{"formula": "Ru2Co3Zn5", "sg": "P-6m2", "xc": "SevenNet-0 (machine-learned potential)", "cell volume per atom [Å^3/atom]": 13.4}
{"formula": "ordered Ta₀.₅Nb₀.₅WMo", "sg": "Amm2", "case": "(100) biaxial strain, ε∥ = +1.6%, ε⊥ = 0", "xc": "DFT-PBEsol", "density of states within about 0.2 eV of the Fermi energy [states/eV per atom]": 0.495, "E_strained − E_unstrained [meV atom⁻¹]": 14.76, "average in-plane stress (tensile positive) [GPa]": 9.169}
{"formula": "SnZrPb₂O₆", "sg": "P4mm", "case": "under biaxial strain of +0.5% in the (110) plane", "xc": "DFT-PBEsol", "cell volume per atom [Å^3/atom]": 14.2}
{"formula": "ordered GaSe₀.₈₇₅S₀.₁₂₅", "sg": "Cm", "case": "+0.75% [100]/[010] shear strain", "xc": "PBE+D3(BJ)", "E_strained − E_unstrained [meV atom⁻¹]": 0.142, "σ_shear [GPa]": 0.263}
{"formula": "In3AlP2As2", "sg": "Pm", "xc": "DFT-PBEsol", "mh* (harmonic average over directions) [m_e]": 0.089}
{"formula": "Al₂ScN₃", "sg": "P3m1", "case": "under biaxial strain of +2% in the (0001) plane", "xc": "PBE0", "calculated bandgap energy [eV]": 4.90}
{"formula": "Ag2FI", "sg": "R-3m", "xc": "DFT-PBE", "cell volume per atom [Å^3/atom]": 20.7}
{"formula": "B2 PdMn", "xc": "DFT-PBEsol", "total magnetic moment per atom [μB per atom]": 0.00}